DFT results

DFT-PBEsol run on monoclinic Sn4Sr4AsP3 (Cm) finished: computed E_gap = 0.00 eV
rev-vdW-DF2 run on tetragonal Ni2TiZrGe4 (P4mm), P = 20 GPa finished: mean density of states in a window of roughly ±0.2 eV centred on EF = 0.632 states/eV per atom
DFT (LDA) run on trigonal Cu5Be3S6Se2 (P3m1) finished: enthalpy of formation = -0.55 eV/atom
BLYP run on P2Se5 (Fdd2) finished: computed E_gap = 1.29 eV
DFT (r2SCAN) run on YSc5AlN7 (R3m), -2% uniaxial strain along [1-100] finished: energy difference ΔE with respect to the unstrained lattice = 5.245 meV atom⁻¹, uniaxial stress (+ tensile, − compressive) = -7.482 GPa
DD-r²SCANH run on orthorhombic H2HgNCl (Pmma), +1% [010] uniaxial strain finished: computed E_gap = 4.98 eV
rVV10 run on trigonal InPCl6 (P312) finished: enthalpy of formation = -0.95 eV/atom
DFT (r2SCAN) run on TiSiC2 (P63mc) (remark: without LO-TO splitting) finished: highest Γ-point phonon frequency = 815 1/cm
hybrid DFT (HSE06) run on trigonal In3Na3SeS5 (P31m) finished: wavenumber of the lowest-lying optical phonon at the Brillouin zone centre (negative if imaginary) = 80.04 1/cm
MACE-MPA-0 (machine-learned potential) run on rhombohedral Zn2BeMgTe4 (R3m), -0.8% biaxial strain parallel to (10-10) finished: energy difference ΔE with respect to the unstrained lattice = 0.994 meV atom⁻¹, average in-plane stress (tensile positive) = -0.687 GPa
PET-MAD-S 1.6 (machine-learned potential) run on cubic AlPtNb (F-43m) (remark: without LO-TO splitting) finished: highest Γ-point phonon frequency = 291 1/cm
PET-OMat-S (machine-learned potential) run on hexagonal PdTiP (P-62m) finished: V/N = 14.6 A^3/atom
MS2 run on Heusler HfCo2Sn (Fm-3m) finished: mean density of states in a window of roughly ±0.2 eV centred on EF = 0.199 states/eV per atom, average band velocity magnitude at EF = 5.311 10⁵ m/s, electron spin polarization in an energy window around EF = 99.35 %, maximum local spin moment = 1.132 μ_B
MACE-MPA-0 (machine-learned potential) run on rhombohedral Ca2OS (R-3m) finished: K0 = 79 GPa
LDA (VWN) run on La2Au (R-3m), on the lattice of La2Rh finished: computed E_gap = 0.00 eV
MS2 run on MoAs (P-6m2) finished: mean density of states in a window of roughly ±0.2 eV centred on EF = 0.437 states/eV per atom, average band velocity magnitude at EF = 5.540 10⁵ m/s